Computed values

- Cd$_3$Pb$_3$S$_5$Se [#156]: HSE06@PBE calculated E$_g$ (direct) 1.502 eV
- hexagonal tripotassium antimonide, +2% equibiaxial strain in (0001): GW (G0W0@PBE) calculated E$_g$ (direct) 0.723 eV [lab value: K3Sb (hexagonal, P63/mmc): band gap = 1.1 eV (n-type photocathode)]